First-principles data

Compound	Space group	Case	Method	Remark	Ionization energy [eV]
InAlTe2	R3m	(11-20) surface, 8.1 Å film	HSE06 hybrid DFT	doubtful: this k-mesh is coarse for a metal	5.27
HgHI	P1, no. 1	2D form, 2 layers	HSEsol	-	6.63